Crystal & Space group & Case & Theory & Volume [Å³/atom] \\
\hline
HfTa2NbC4 & I4/mmm, tetragonal & +0.75% biaxial strain in the (110) plane & PET-MAD-S 1.6 (machine-learned potential) & 12 \\